Crystal  Space group  Case  Functional  Remark  Result
Mg2Ga2S2Se3  P-3m1  2D sheet, number of layers: 1  r2SCAN+rVV10  -  calculated minimum direct band gap 1.385 eV
WSTe  F-43m  (001) face, 15.2-Å-thick slab  r2SCAN  -  work function 4.8 eV
InGa3Se3S  Pm  2D sheet, number of layers: 1  r2SCAN+D3(BJ)  doubtful  E_vac − E_CBM 3.9 eV
Cd4HgS2Se3  Cm  -  PET-MAD-S 1.6 (machine-learned potential)  -  formation energy -0.7 eV/atom